Calculated properties

crystal & system & method & remark & average energy of the Sb p-derived conduction-band level, referenced to the valence band maximum [eV] & bottom of the Sb p level in the conduction band (above the valence band edge) [eV] & maximum energy of the Sb p level in the conduction band, relative to the valence band maximum [eV] & fractional occupation of the Sb p level in the CB [%] & share on Sb of the Sb p level in the conduction band [%] \\
\hline
substitutionally Sb-doped MgZnO2 (Pmc21, 6.25% of Zn sites, 1.3×10²¹ cm⁻³) & ordered alloy host, neutral dopants in a periodic supercell, lattice fixed at undoped r2SCAN values, C_s site, without spin-orbit coupling & r2SCAN meta-GGA & not checked against measurements; another form is close in energy, and other methods may prefer it & 4.62 & 4.05 & 5.37 & 0.0 & 37 \\
rhombohedral InGaZnO4 (R3m) with Sb substituting for 11.1% of the Zn (1.4×10²¹ dopants per cm³) & non-SOC calculation, crystal with distinct Ga and Zn layers, ordered array of charge-neutral dopants, local symmetry C_s, undoped lattice constants from r2SCAN & TASK on r2SCAN geometries & not checked against measurements; another form is close in energy, and other methods may prefer it & 5.68 & 5.11 & 6.45 & 0.0 & 33 \\